Simulation summary

Formula & Space group & Case & Method & Result & experimental value \\
\hline
C$_{24}$H$_{16}$ & P2$_1$ & under 2 GPa pressure & HSE06+D3(BJ) & electron band mass 2.18 m0 & - \\
Nb$_2$LiKS$_6$ & R3 & (10-10)-plane biaxial strain: +2% & GLLB-SC & orientationally averaged effective hole mass (harmonic average) 0.849 m0 & - \\
AuIn3Sb2Te2 & P-4m2 & - & PBEsol & elastic tensor component C$_{44}$ 22.99 GPa; isotropic Poisson ratio (VRH) 0.334; longitudinal sound speed in the polycrystalline material 3.279 km/s; speed of sound (shear waves, polycrystal) 1.637 km/s; Debye characteristic temperature from elastic data 169.3 K & - \\
CdPd$_2$ & P6$_3$/mmc & - & SCAN+rVV10 & DOS within ~0.2 eV of E$_F$ 0.313 states/eV per atom & - \\
Ni$_5$Co & P4/mmm & - & PBEsol & wavenumber of the lowest-lying optical phonon at the Brillouin zone centre (negative if imaginary) 115.8 1/cm & - \\
AlIr$_3$B & R-3m & - & MACE-MPA-0 (machine-learned potential) & enthalpy of formation -0.41 eV atom⁻¹ & - \\
Ge$_2$Bi$_2$Se$_5$ & - & sheet & LDA & electron band mass 0.11 m0 & - \\
AlVO$_3$ & P6$_3$/mmc & magnetic moments in a 90° spiral & LDA & theoretical band gap E$_g$ 0.00 eV & - \\
MnP-type nickel monosilicide & - & shear strain of +4.5% between the [001] and [010] directions & HSE06 & theoretical band gap E$_g$ 0.00 eV & unstrained NiSi (Pnma): band gap 0 eV (metallic, no gap) \\
Ti2Se3 & R-3m & -1% uniaxial strain along [11-20] & LDA & theoretical band gap E$_g$ 0.00 eV & - \\
W$_4$V$_2$C$_3$N$_3$ & P3m1 & using the Nb$_2$W$_4$C$_3$N$_3$ cell parameters & r²SCAN & elastic tensor component C$_{33}$ 655.4 GPa; elastic tensor component C$_{44}$ 164.6 GPa; isotropic Poisson ratio (VRH) 0.195; longitudinal sound speed in the polycrystalline material 6.641 km/s; speed of sound (shear waves, polycrystal) 4.086 km/s; Debye characteristic temperature from elastic data 611.1 K & - \\
CdPbF$_4$ & C2/m & using the PbCuF$_4$ cell parameters & HSE06 & theoretical band gap E$_g$ 4.16 eV & - \\